[DD-PBE0 on r2SCAN geometries] amorphous BN (sp²-bonded) containing one interstitial Ru atom, charge state +2, EF at midgap, averaged over the lowest-energy site of each cell (remark: not checked against measurements; the glass is a bond-switching model; the glass settled further in some cells): solution energy (against a free Ru atom) = -2.20 eV
[r²SCAN] Mo₂C (space group #60), nickel at the carbon position (Ni_C), rich limits from the elemental reference phases or the onset of spontaneous vacancy formation, neglecting secondary compound phases (remark: not checked against measurements): solution energy (Mo-rich, Ni from bulk Ni) = 3.30 eV, solution energy (C-rich, Ni from bulk Ni) = 3.80 eV
[rev-vdW-DF2 on r2SCAN+rVV10 geometries] amorphous-phase Ta₂O₅, one He atom, min.-energy site, 1 cell, d(center–nearest atom) = 3.16 Å in pristine glass, min. contact d(He···O) = 3.16 Å (remark: not checked against measurements; a learned potential made the glass): solution energy (from the free gas, negative if bound) = -0.08 eV
[r2SCAN on r2SCAN+rVV10 geometries] hydrogenated amorphous silicon nitride (SiN:H) with 20% H (modelled as Si44N62H26), one H2O molecule, at one cell's lowest site, centred 2.13 Å from the nearest atom of the undisturbed glass, closest contact H to N 1.90 Å (remark: not checked against measurements; the glass is a bond-switching model; for the intact gas, which may also react with the glass): solution energy (from the free gas, negative if bound) = -0.69 eV
[r²SCAN] interstitial Mg solute atom in organically modified silicate glass (SiCOH) with two methyl groups to every three Si, charge state +1, EF at midgap, averaged over the lowest-energy site of each cell (remark: not checked against measurements; the glass is a bond-switching model): solution energy (against bulk Mg) = 0.97 eV, solution energy (against a free Mg atom) = -0.74 eV
[r²SCAN] TiN (space group #225), B at a vacancy trap on the N sublattice, relative to the defect-free crystal, B adjacent to 6 Ti, B₂H₆ as B source and H₂ as by-product, pure N as reservoir for the removed N (remark: not checked against measurements): solution energy (without zero-point energy) = 2.70 eV, solution energy (with zero-point energy) = 2.39 eV
[r2SCAN+rVV10] hydrogenated amorphous silicon carbonitride (SiCN:H) with 39% H (modelled as Si36N22C28H54), one H2O molecule, at one cell's lowest site, centred 2.33 Å from the nearest atom of the undisturbed glass, closest contact H to N 1.98 Å (remark: not checked against measurements; the glass is a bond-switching model; for the intact gas, which may also react with the glass): solution energy (from the free gas, negative if bound) = -0.58 eV, zero-point correction to the solution energy = 0.07 eV
[HSE06 on r2SCAN geometries] Ge_i in a-SiN:H ([H] = 20 at.%), charge state +2, EF at midgap, averaged over the lowest-energy site of each cell (remark: not checked against measurements; the glass is a bond-switching model; the guest binds to a flaw of the glass in some cells): solution energy (against a free Ge atom) = -0.86 eV